Simulation summary

Formula	Space group	System	Method	Remark	Result
CuAsSe	Pnma	(100) face, 11.6 Å slab	r2SCAN+SOC	-	electron affinity (EA) 4.4 eV
LaSeO₃F	P2₁/m	-	HSE06	-	E_f -2.5 eV per atom
YTiGe	I4/mmm	-	PBEsol	-	near-Fermi-level density of states (DOS, window half-width ≈ 0.2 eV) 1.151 states/eV per atom; spin polarization near EF -15.82 %; maximum local spin moment 0.703 μB
Cr₄SnS₈	F4̄3m	(001) face, 10.0 Å slab	LDA	doubtful: it includes the strain energy of another functional's geometry	surface energy σ 0.4 J/m²